DFT results

[r2SCAN meta-GGA] amorphous InGaZnO4 generated with a cooling rate of 270 K/ps, In atom (neighbours O at 2.04, 2.09, 2.10, 2.18 and 2.33 Å; nearest metal Ga at 2.98 Å; 4.19 Å from the defect) at an O vacancy (charge +1; the missing O was bonded to 2 In and 1 Ga; nearest metals Ga at 2.0 Å, In at 2.3 Å, In at 2.6 Å, Zn at 2.8 Å and In at 3.1 Å) (remark: not checked against measurements; a learned potential made the glass; this method's Ga and In couplings were 30 to 70% too small in two measured radicals; the isotropic part lacks core polarization; this form is never the stable one in HSE06): isotropic ¹¹⁵In hyperfine coupling = 159 MHz, principal ¹¹⁵In hyperfine value (smallest in size) = 156 MHz, principal ¹¹⁵In hyperfine value (middle in size) = 157 MHz, principal ¹¹⁵In hyperfine value (largest in size) = 163 MHz